{"formula": "a 3-layer stack of H-MoTe2 in AbA BcB CaC stacking", "case": "sites lettered from the bottom, anions in capitals, in an applied vertical field D/ε0, positive upward, atoms held fixed, steps are vacuum above minus below, without the applied field's own drop", "xc": "rev-vdW-DF2", "remark": "not checked against measurements", "potential jump in a 2 V/nm applied perpendicular field [mV]": 3720.6}
{"formula": "MoS₂ (3 ML, layer sequence AbA BcB AbA)", "case": "planes listed from the bottom, A/B/C for anions, vertical displacement field given as D/ε0, positive values point upward, coordinates frozen, lower vacuum potential subtracted from upper, not counting the external field's own drop", "xc": "rev-vdW-DF2", "remark": "not checked against measurements", "potential jump in a 2 V/nm applied perpendicular field [mV]": 3137.7}